When the reaction O-[C3H9Si]* + TaCl5 → O-TaCl4* + [C3H9Si]Cl at a full inhibitor layer of (dimethylamino)trimethylsilane (bound by SiMe3(NMe2) + H* → SiC3H9* + C2H7N; 2.8 per nm²) on OH-terminated amorphous SiO2 (4.1 OH nm⁻²) (cell footprint 1.45 nm², gas pressure set to 10 Pa) is calculated with transition-state theory on r2SCAN+rVV10 (remark: not checked against measurements; an unconfirmed saddle; one patch of a glass that a learned potential made; the slab has a lower form; with estimated vibrations), the log10 of the net rate per site in s⁻¹ at 250 °C, for this reaction in the absence of competing ones is -9.6, the log10 of the net rate per site in s⁻¹ at 400 °C, for this reaction in the absence of competing ones is -7.1 and the log10 of the net rate per site in s⁻¹ at 550 °C, for this reaction in the absence of competing ones is -5.5.